Calculated properties

monoclinic C₄H₄CdN₆S₄ (space group C2/c); r2SCAN+rVV10; field gradient Vzz (Cd): -7.53 ×10²¹ V/m²; field gradient's asymmetry (Cd): 0.16
BaGaON (space group Pca21); r2SCAN; field gradient Vzz (N): -4.04 ×10²¹ V/m²; field gradient's asymmetry (N): 0.06; quadrupole coupling size (N): 2.00 MHz; highest NQR line (N): 1.53 MHz